DFT results

crystal; space group; case; functional; remark; result; experimental value
beta-tin Ge; I41/amd; (100) face; r2SCAN meta-GGA; -; specific surface energy 0.6 J m-2; Ge (Fd-3m): surface energy 1.06 J/m² ({111} implied)
NbIn; P4/mmm; -; r2SCAN+rVV10; -; average volume per atom 19 Å³ per atom; -
rhodonite (CaMn4Si5O15); -; (01-1) face; r2SCAN+U; -; specific surface energy 0.7 J m-2; -
Na1 O48 Rh8 Sr7 Te8; C2; -; r2SCAN meta-GGA; the magnetic order is undecided; net magnetization 0.1 μB/atom; -